Formula  Space group  Functional  Result
As2KNbO8  C2/m, No. 12  r2SCAN+rVV10  shear modulus 27 GPa; Young's modulus 65 GPa
K2NiSiSe4  P1  HSE06 hybrid DFT  theoretical band gap 2.1 eV